DFT results

Compound & Symmetry & System & Functional & Result & experimental value \\
\hline
PtSnF7 & C2/c & - & r2SCAN+rVV10 & average volume per atom 12 Å^3/atom & - \\
MgPdBi2 & P3m1 & - & r2SCAN+rVV10 & heat of formation -0.3 eV per atom & - \\
Li4Pm2TlIn & P4/mmm & (110) surface & r2SCAN+rVV10 & electron work function 3.1 eV & - \\
Sr$_{3}$Co$_{2}$O$_{6}$ & C2/m & - & r2SCAN+U & K$_{0}$ 115 GPa & - \\
NiScGa2S5 & P3m1 & double counting: following, bands: pbesol, kelvin: 600 & PBEsol+DMFT at 600 K, paramagnetic & energy gap from paramagnetic DMFT 0.0 eV; mass renormalisation factor within DMFT 2.95; DMFT Sommerfeld coefficient per mole of formula units 17.5 mJ/(mol K²); maximum persistent local moment μ$_{loc}$ (one Cartesian component, paramagnetic DMFT) 0.52 Bohr magnetons; maximum instantaneous local moment along a single axis (DMFT) 1.03 Bohr magnetons & - \\
Hf$_{2}$GeO$_{2}$ & R$\bar{3}$m & - & r2SCAN & calculated density 10.53 g cm⁻³; formation energy with respect to competing phases 174 meV per atom; cohesive energy 6.84 eV per atom; N(E$_{F}$) 0.11 per eV per atom & - \\
FeAlGe2 & P42/mnm & - & r2SCAN & calculated density 5.82 g cm⁻³; formation energy with respect to competing phases 275 meV per atom; cohesive energy 3.85 eV per atom; N(E$_{F}$) 0.38 per eV per atom & - \\
RhTi4N3 & P63/mmc & - & r2SCAN & total magnetic moment per atom 0.0 μB/atom & - \\
Cs$_{4}$NaPbNS$_{3}$ & C2/m & - & r2SCAN & calculated smallest direct gap 0.77 eV & - \\
FeP$_{2}$TeO$_{8}$ & P$\bar{1}$ & - & r2SCAN+U & total magnetic moment per atom 0.0 μB/atom & - \\
CsCl-type strontia & - & - & r2SCAN & electronic contribution to the dielectric constant from r2SCAN 4.09 & SrO (Fm-3m): electronic permittivity = 3.31 (square of refractive index, labelled sodium D line) \\
RuCu & P$\bar{3}$m1 & - & r2SCAN & average volume per atom 13 Å^3/atom & - \\
Cu3TaO4 & P-1 & - & r2SCAN & calculated density 6.94 g cm⁻³; formation energy with respect to competing phases 42 meV per atom; cohesive energy 5.47 eV per atom & - \\
lithium nitridoferrate(III) & Ibam & - & r2SCAN & average volume per atom 9 Å^3/atom & - \\
KTaMoO6 & P4bm & - & r2SCAN+rVV10 & calculated density 5.67 g cm⁻³; formation energy with respect to competing phases 52 meV per atom; cohesive energy 6.13 eV per atom & - \\
Ca$_{3}$Ru$_{4}$Ge$_{4}$ & I$\bar{4}$3m & - & r2SCAN & shear modulus 47 GPa; Young's modulus E 123 GPa & - \\